Calculated properties

According to HISS, the AgInSn$_3$(001) surface in C2/m, no. 12 (5.8 Å film) (remark: doubtful: it includes the strain energy of another functional's geometry) has a surface energy γ of 0.37 J/m2.
According to r²SCAN, the (010) surface of YS2 in C2/m (6.4 Å film) has an E$_{vac}$ − E$_{VBM}$ of 4.80 eV.
According to vdW-DF2, the La$_2$PtSe(11$\bar{2}$0) surface in P6$_3$/mmc, no. 194 (10.3 Å film) has a density of electronic states g(E) within roughly 0.2 eV on either side of the Fermi level of 0.770 states/eV per atom.
At the PBEsol level, the Hf$_3$Fe$_2$Cu(110) surface in P4/mmm, no. 123 (8.7 Å film) shows a surface energy γ of 2.08 J/m2.
At the PBEsol+DMFT level, a neutral Cu-site vacancy (VCu) (site 2 of 3) in RuCu$_3$Al$_4$ in P4/mmm, no. 123 (32-atom cell) shows a largest persistent d-electron local moment in the paramagnet of 0.095 Bohr magnetons and a maximum short-time (τ = 0) d-shell moment of 1.337 Bohr magnetons.
At the HSE06 level, the Ti$_3$Cu$_2$O(001) surface in P4$_1$32, no. 213 (10.0 Å film) shows a density of electronic states g(E) within roughly 0.2 eV on either side of the Fermi level of 0.570 states/eV per atom.
At the HSE06 level, BaZrP$_2$ in C2/m, no. 12 shows a density of electronic states g(E) within roughly 0.4 eV on either side of the Fermi level of 0.107 states/eV per atom.
According to GAM, a neutral Nb antisite on the Ge site (NbGe) in NbGeAs in P4/nmm, no. 129 (24-atom cell, from the pure elements) (remark: doubtful: it includes the strain energy of another functional's geometry) has a formation energy of 2.60 eV.
At the r2SCAN+SOC level, WRu$_3$Si$_2$ in P4/mmm, no. 123 shows a formation enthalpy of -0.46 eV per atom.
At the r²SCAN level, the (11-20) surface of BaMnPtO6 in P312 (5.1 Å film) shows a surface energy γ of 0.85 J/m2.
According to HISS, a (100)-oriented film of WRh$_2$Co (about 8 Å thick ({0001} on the underlying hexagonal axes)) has a magnetic moment of 0.34 μB/atom.
According to PBEsol+DMFT, the (111) surface of L12 TaRh3 in Pm-3m (6.7 Å film) has a largest persistent d-electron local moment in the paramagnet of 0.111 Bohr magnetons, a maximum short-time (τ = 0) d-shell moment of 1.277 Bohr magnetons and a quasiparticle mass enhancement of 1.152.
According to SevenNet-l3i5 (machine-learned potential), As at the Si position (AsSi) in Nb$_5$Si$_3$ in P6$_3$/mcm, no. 193 (1 in 12) has a ΔE$_{sub}$ of 0.15 eV.
According to HSE06, the YNbAsO(100) surface in P4/nmm, no. 129 (5.9 Å film) has an electron work function of 3.63 eV.
According to PBEsol+D3(BJ), Cd4S3Se in Cm has a formation enthalpy of -0.62 eV per atom.
According to r²SCAN, In2AlF6 in C2/m has a separation of the closest pair of atoms of 1.791 Å.